a-SiO$_{2}$ terminated by OH at an areal density of 4.1 nm⁻², band of the Si-O stretch of O bonded to C and Si (mixed with the symmetric Si-O stretch of O bonded to two Si; O-C stretch of CH3 bonded to O; 2 modes per cell) at the reacting site after the step O-H* + Si(nPr)(OMe)3 → O-Si(OMe)3* + C3H8, cell area 1.5 nm² by DFT (PBEsol) (remark: one small patch, and a learned potential made the glass; the product may have lower forms) → average length of the stretching bonds 1.639 Å
Hf (space group P6$_{3}$/mmc, #194), under (10$\bar{1}$0)[$\bar{1}$2$\bar{1}$0] shear, all other stress components relaxed by r2SCAN meta-GGA → shear-induced dilatation at 1.4% shear strain 0.0 %, shear-induced dilatation at 3.5% shear strain 0.0 %, shear-induced dilatation at 7% shear strain 0.1 %, shear-induced dilatation at 8.8% shear strain 0.1 %, shear-induced dilatation at 10.5% shear strain 0.1 %, shear-induced dilatation at 11.2% shear strain 0.1 %
amorphous Ga-Zn oxide (Ga:Zn = 1:5), Zn atom (bonded to 4 O at 1.92 to 2.08 Å) (the higher in coupling of 2 such), defect-free, quenched sample 4 by r2SCAN with semicore states (remark: such values missed their lab check; a learned potential made the glass) → nuclear quadrupole coupling constant C_Q of ⁶⁷Zn 26.3 MHz
a 3-atom Sn cluster on bare NiAl(110), unreacted with the surface by RPBE (remark: the same calculation in r2SCAN+rVV10 missed its lab check) → E(heaped or upright) − E(flat-lying) 1.23 eV
reaction Ni(dmap)2* → Ni(dmap)* + dmap* on Ni/Si-terminated NiSi(111) precovered with 13.0 Si per nm², 1.54 nm² cell, dmap: 1-dimethylamino-2-propoxide by rev-vdW-DF2 (remark: this method missed its lab check on clean surfaces' barriers; the search may have missed a lower arrangement of the layer; the clean surface was searched harder than the layer; it binds differently on the clean surface; the clean surface's cell may differ in width) → transition-state destabilization relative to the clean surface, both energies referenced to the gas (positive = less stable) 2.80 eV
perovskite-type CaTiO$_{3}$ in which neodymium replaces 1 of the calcium atoms and aluminum replaces 1 of the titanium atoms in 8 formula units, single SQS, zero stress, space group P1, pseudocubic axes with a ≤ b ≤ c by r2SCAN+rVV10 (remark: this method missed its lab check; the perovskite cell's tilts and polarity may come from its cation order; the cell is polar, so this may be a frozen ferroelectric's response) → soft-mode frequency along the a axis 71 cm-1, b-axis soft-mode frequency 71 cm-1, polar soft-mode frequency ω$_{SM}$ along c 101 cm-1, fractional soft-mode contribution to ε$_{ion}$ along a 0.24, relative contribution of the soft mode to the lattice dielectric constant along b 0.32, soft-mode fraction of the ionic dielectric tensor component ε$_{ion}$,cc 0.16
Si-I, pair made of the oxygen interstitial and substitutional selenium, charge +1, spin 1/2, about Cs symmetry, nucleus: Si with 4 Si at 2.35 to 2.36 Å, 3.7 Å from the atom with the most spin, mean of 2 alike by HSE06 hybrid DFT (remark: probably depends on the cell's size) → Voronoi atomic spin population ρ 0.014 electrons, PAW-sphere s spin population of the atom 0.002 electrons, spin-up minus spin-down p occupation in the atom's PAW sphere 0.002 electrons, d-orbital spin population in the atom's PAW sphere 0.001 electrons
Rh(CH$_{2}$CHCH$_{2}$)$_{3}$* → Rh(CH$_{2}$CHCH$_{2}$)$_{2}$* + CH$_{2}$CHCH$_{2}$* on Rh(111) precovered with 3.8 I atoms/nm², surface cell area 1.57 nm² by harmonic transition-state theory on RPBE//rev-vdW-DF2 (remark: any barrier to entering the layer is left out; only an estimate, as no saddle converged) → log10 of the probability of reaction per impinging gas molecule at 300 °C, provided the layer does not block it -14.0
β-Si$_{3}$N$_{4}$ (space group P6$_{3}$/m, #176), pair made of a nitrogen vacancy defect and a carbon-on-silicon substitution, 3-fold Si-coordinated N site, mean distance 1.74 Å, total magnetic moment 1 μB for q = -2 and 0 μB for q = -3, metastable configuration for q = -2 by r2SCAN + one-dimensional multiphonon theory with HSE06 coupling (remark: it has rearranged away from the named sites; the same atoms are lower as another defect; from an extrapolated curve; other routes probably dominate; such values missed their lab check badly, and real capture can be far faster) → direct NMP hole capture cross section, 300 K, charge state -3 5.3e-19 cm²
amorphous In-Ga-Zn oxide (In:Ga:Zn = 4:2:3), O atom (neighbours Ga at 1.94 Å (which has 3 O), Zn at 2.03 Å (4 O), In at 2.19 Å (5 O), In at 2.25 Å (6 O); 3.37 Å from the defect) at an O vacancy holding one H (charge -1; as H on metal; the missing O was bonded to 1 In, 1 Ga and 2 Zn; nearest metals Zn at 1.6 Å, Ga at 1.7 Å, Zn at 2.0 Å, In at 2.6 Å and Zn at 3.2 Å) by r2SCAN meta-GGA (remark: not checked against measurements; a learned potential made the glass; it may ionize in a larger cell; metals trap two of the electrons, and in HSE06 such forms are almost never as stable as charge +1; without the cell's charged background, about 0.2 eV higher per unit of positive charge; with the core hole its sign may differ) → initial-state O 1s core-level shift (CLS) from the mean O binding energy in the defect-free film 0.53 eV, defect-induced initial-state shift in the O 1s binding energy of the same atom -0.41 eV
amorphous In-Ga-Zn oxide (In:Ga:Zn = 5:1:6), O atom (bonded to 2 In and 1 Zn; 2.44 Å from the defect) at an O vacancy holding one H (charge -1; as H on metal; the missing O was bonded to 3 In and 1 Ga; nearest metals In at 2.2 Å, In at 2.6 Å, Ga at 2.7 Å, In at 2.8 Å and In at 3.3 Å) by r2SCAN meta-GGA (remark: such values missed their lab check; a learned potential made the glass; it may ionize in a larger cell; metals trap two of the electrons, and in HSE06 such forms are almost never as stable as charge +1) → ¹⁷O NMR quadrupolar coupling parameter C_Q 2.57 MHz, η$_{Q}$ 0.82
BN (space group F-43m), C on N's site next to a vacancy of B, charge -1, spin 1/2, about Cs symmetry, nucleus: B with 4 N at 1.50 to 1.58 Å, 1.5 Å from the atom with the most spin, mean of 2 alike by HSE06 hybrid DFT → boron-11 quadrupole coupling constant (QCC) -0.64 MHz, quadrupolar asymmetry parameter η$_{Q}$ 0.27, Voronoi atomic spin population ρ -0.006 electrons, PAW-sphere s spin population of the atom -0.003 electrons, spin-up minus spin-down p occupation in the atom's PAW sphere -0.009 electrons
solution-phase equilibrium [Hf(C$_{2}$O$_{4}$)(H$_{2}$O)$_{6}$]²⁺ ⇌ [Hf(C$_{2}$O$_{4}$)(OH)(H$_{2}$O)$_{4}$]⁺ + H⁺ + H$_{2}$O (solvent: water), ligand, in any protonation state: oxalate by r2SCAN-D4/SMD//B3LYP-D4 with 12 explicit outer waters (remark: the same calculation in ωB97M-V/SMD missed its lab check; the method's mean absolute error on like measurements is 2.6 log units) → acid dissociation exponent at 25 °C -2.4
ZnO(0001) (wurtzite, hydroxylated, bridging OH 5.6/nm²), band of the torsion of OH bonded to Zn (one mode per cell) at the reacting site after the step O-H* + HfCl4 → O-HfCl3* + HCl, cell area 1.1 nm² by r2SCAN+rVV10 (remark: the slab has an unscreened polarization field; the product may have lower forms; less sure, as it couples to atoms that were held) → proportion of the band due to the named motion 74 %
amorphous InGaZnO_x (In/Ga/Zn molar ratio 3/1/2), O atom (bonded to 1 In and 3 Zn; 3.10 Å from the defect) at an O vacancy holding two H (charge 0; as two H on metals; the missing O was bonded to 1 In and 2 Zn; nearest metals Zn at 2.0 Å, In at 2.0 Å, Zn at 2.3 Å, In at 3.2 Å and Ga at 3.5 Å) by r2SCAN meta-GGA (remark: not checked against measurements; a learned potential made the glass; with the core hole its sign may differ) → initial-state O 1s core-level shift (CLS) from the mean O binding energy in the defect-free film -0.32 eV, defect-induced initial-state shift in the O 1s binding energy of the same atom 0.21 eV
amorphous-phase CaMgSi$_{2}$O$_{6}$, reaction Ca-O + NH3 → Ca-NH2 + H-O of one molecule with one Ca-O bond, at one 2.44 Å bond picked as typical, with the attacked Ca bonded to 5 O, and the leaving O to 1 Si, 1 Mg and 2 Ca at angles of 90°, 95° and 123° to the bond, with the molecule beside it, before it reacts by r2SCAN+rVV10 (remark: a learned potential made the glass) → Bader charge on the attacked Ca atom 1.63 e, Bader charge of the leaving oxygen -1.61 e, QTAIM charge of the molecule's N atom -1.22 e, transferred-H Bader charge 0.41 e
C diffusion along the coincidence interface of Ir(111) with two sheets of graphene, 13:16 interface supercell, layers twisted by 13.9°, graphene lattice strained -0.5% and -0.5% by RPBE+D4 (remark: the same calculation in r2SCAN missed its lab check; an idealized interface) → activation energy for migration of interstitial C along [$\bar{1}$01] 0.96 eV, activation energy for migration of interstitial C along [1$\bar{2}$1] 0.96 eV
amorphous gallium zinc oxide with an atomic Ga:Zn ratio of 5:1, Zn atom (bonded to 4 O at 1.86 to 2.06 Å), quenched structure 4, no defects by LAK on r2SCAN geometries (remark: such values missed their lab check; a learned potential made the glass) → nuclear quadrupole coupling constant C_Q of ⁶⁷Zn -28.8 MHz
amorphous InGaZnO_x (In/Ga/Zn molar ratio 3/2/1), O atom (bonded to 2 In and 2 Ga; 2.61 Å from the defect) at an O vacancy holding one H (charge -1; as H on metal; the missing O was bonded to 2 In and 1 Ga; nearest metals Ga at 1.7 Å, In at 1.8 Å, In at 2.2 Å, Ga at 3.1 Å and Ga at 3.4 Å) by HSE06 on r2SCAN geometries (remark: such values missed their lab check; a learned potential made the glass; it may ionize in a larger cell; metals trap two of the electrons, and in HSE06 such forms are almost never as stable as charge +1) → ¹⁷O NMR quadrupolar coupling parameter C_Q -1.69 MHz
AlCl₃* → AlCl₂* + Cl* over Al-terminated Al₃Ta(110) in the presence of 8.6 CH₃O per nm², simulation cell of 1.4 nm² in the surface plane by optB88-vdW//rev-vdW-DF2 (remark: the same calculation in rev-vdW-DF2 missed its lab check on clean surfaces' barriers; the saddle has no imaginary mode on a rigid slab; the surface itself rearranges; counts from the reactant's rearranged layer; the top may be too high, as its layer is in a higher form than the reactant's) → transition-state energy referenced to the vapour-phase reactant 1.03 eV
monoclinic ZrO2 (space group P21/c), Mn on Zr's site, charge -2, spin 5/2, about C1 symmetry, nucleus: O with 2 Zr at 1.98 to 2.07 Å and 1 Mn at 2.12 Å, 2.12 Å from the atom with the most spin by HSE06 hybrid DFT → principal component of A(¹⁷O) with the smallest absolute value -6.19 MHz, ¹⁷O HFC principal value A$_{ii}$ (second largest in magnitude) -6.65 MHz, oxygen-17 hyperfine interaction tensor eigenvalue farthest from zero -9.32 MHz, A$_{iso}$^core(¹⁷O) 0.53 MHz
amorphous In-Ga oxide (In:Ga = 2:1), O atom (neighbours Ga at 1.87 Å (which has 4 O), Ga at 1.91 Å (4 O), In at 2.33 Å (6 O), In at 2.37 Å (7 O); 3.96 Å from the defect) at an O vacancy (charge 0; the missing O was bonded to 3 In and 1 Ga; nearest metals In at 2.0 Å, In at 2.1 Å, In at 2.1 Å, Ga at 2.3 Å and Ga at 4.0 Å) by r2SCAN meta-GGA (remark: not checked against measurements; a learned potential made the glass; it may ionize in a larger cell; with the core hole its sign may differ) → initial-state O 1s core-level shift (CLS) from the mean O binding energy in the defect-free film 0.30 eV, defect-induced initial-state shift in the O 1s binding energy of the same atom 0.42 eV
adsorbate-free Ru(0001), band of the symmetric C-H stretch of CH3 bonded to Al (one mode per cell) at the reacting site after the step AlMe3 → AlMe2* + Me*, cell area 1.0 nm² by r2SCAN+rVV10 (remark: such values missed their lab check in r2SCAN+rVV10; the product may have lower forms) → harmonic frequency 3000 cm-1, anharmonic wavenumber estimated from a Morse potential 2871 cm-1, harmonic band position after H → D exchange 2153 cm-1
amorphous InGaZnO_x (In/Ga/Zn molar ratio 1/3/6), O atom (bonded to 1 Ga and 3 Zn; 3.29 Å from the defect) at interstitial H (charge -1; as a hydroxyl; nearest metals Zn at 2.4 Å, Ga at 2.4 Å, Ga at 2.6 Å, Ga at 2.8 Å and Zn at 3.1 Å) by r2SCAN meta-GGA (remark: not checked against measurements; a learned potential made the glass; metals trap two of the electrons, and in HSE06 such forms are almost never as stable as charge +1; without the cell's charged background, about 0.2 eV higher per unit of positive charge; with the core hole its sign may differ) → initial-state O 1s core-level shift (CLS) from the mean O binding energy in the defect-free film 0.16 eV, defect-induced initial-state shift in the O 1s binding energy of the same atom 0.06 eV
amorphous InGaZnO_x (In/Ga/Zn molar ratio 5/1/3), O atom (bonded to 1 In and 3 Zn; 3.36 Å from the defect) at interstitial H (charge -1; as H on metal; nearest metals Zn at 1.7 Å, Zn at 1.9 Å, In at 2.3 Å, Ga at 2.4 Å and Zn at 3.1 Å) by r2SCAN meta-GGA (remark: not checked against measurements; a learned potential made the glass; usually not the lowest form at this charge; without the cell's charged background, about 0.2 eV higher per unit of positive charge; with the core hole its sign may differ) → initial-state O 1s core-level shift (CLS) from the mean O binding energy in the defect-free film -0.49 eV, defect-induced initial-state shift in the O 1s binding energy of the same atom 0.07 eV
m-HfO$_{2}$, pair made of a tin-on-hafnium substitution and a barium-on-hafnium substitution, charge -2, atom: Ba with 7 O at 2.39 to 2.65 Å, part of the defect by r2SCAN meta-GGA → QTAIM atomic charge of Ba in the ground state 1.56 e
orthorhombic (Pca2_1) Hf$_{0.5}$Zr$_{0.5}$O$_{2}$(001) ferroelectric capacitor with Mo(110) electrodes at zero bias, 8 cation planes thick, ordered alloy, bcc Mo strained to fit the film, abrupt single-domain model, polarization counted from cubic fluorite, with Mo in place of all the outermost cations and 1 O added for each outermost cation at its top interface by TASK on r2SCAN+rVV10 geometries (remark: not checked against measurements; sensitive to spin; such voltages were far off in lab checks, mostly with the wrong sign) → built-in bias from the top-minus-bottom electron barrier difference at zero electric displacement 1.22 V
hexagonal ZnO (P63mc) with P substituting for 2.78% of the Zn atoms (1.2×10²¹ cm⁻³), periodic array of neutral dopants, undoped r2SCAN lattice, site symmetry m, no SOC by r2SCAN meta-GGA (remark: the same calculation in HSE06 missed its lab check; another form is close in energy, and other methods may prefer it) → m*$_{opt}$ ∥ c (undoped host, rigid bands, same n) 0.457 m_e, in-plane (⊥ c) electron optical mass for the rigid-band host at equal carrier concentration 0.477 m_e
gaseous GeH2Et2, name: diethylgermane by G0W0@ωB97X-D3(BJ)//ωB97X-D3(BJ) → IE of occupied level 7, numbered from the top with degenerate levels merged 15.3 eV, IE of occupied level 8, numbered from the top with degenerate levels merged 15.6 eV, IE of occupied level 9, numbered from the top with degenerate levels merged 17.2 eV
amorphous In2O3, O atom (bonded to 4 In; 2.44 Å from the defect) at interstitial H (charge -1; as H on metal; nearest metals In at 2.1 Å, In at 2.2 Å, In at 2.4 Å, In at 2.5 Å and In at 3.2 Å) by LAK on r2SCAN geometries (remark: such values missed their lab check; a learned potential made the glass; usually not the lowest form at this charge; includes a lasting rearrangement of the glass) → ¹⁷O NMR quadrupolar coupling parameter C_Q 1.77 MHz
N$_{2}$ as a molecular interstitial in an amorphous oxide with cation composition In:Ga = 1:1, mean of void-adjacent sites by HISS + transition-state theory with r2SCAN prefactors (remark: a learned potential made the glass; not checked against measurements; a lower hop is often missed; one hop doesn't show how mobile it is) → log10 of the hop frequency (s⁻¹) of N$_{2}$ over its lowest migration barrier at 100 °C, q = 0 -16.6, log10 of the hop frequency (s⁻¹) of N$_{2}$ over its lowest migration barrier at 250 °C, q = 0 -8.2, log10 of the hop frequency (s⁻¹) of N$_{2}$ over its lowest migration barrier at 400 °C, q = 0 -3.6
reaction Mo(CH2CHCH2)Cp(CO)2* → Mo(cyclo[CCHCHCHCH])(CH2CHCH2)(CO)2* + H* on Mo(321) precovered with 1.8 (Cp) per nm², surface cell area 1.67 nm² by harmonic transition-state theory on optB88-vdW//rev-vdW-DF2 (remark: the same calculation in rev-vdW-DF2 missed its lab check on clean surfaces' barriers; an adsorbate's ring lies on the surface, and has nearly left its metal; it may split as it lands; may be too fast, as any rise to the separated fragments isn't counted) → log10 of the rate constant of the forward reaction in s⁻¹ at 200 °C 3.4, log10 of the rate constant of the forward reaction in s⁻¹ at 300 °C 5.1, log10 of the rate constant of the forward reaction in s⁻¹ at 400 °C 6.3